First-principles data

r2SCAN+rVV10 on rescaled PBEsol geometries run on cubic Pt (Fm-3m, #225), surface step with line direction [011] on the (100) plane, no reconstruction, monolayer-high (remark: this method missed its lab check; not converged with the slab's thickness or the k-mesh) finished: formation energy per unit step length extrapolated to the non-interacting step limit from terrace widths between 4.2 and 15.2 Å = 5.6 meV/Å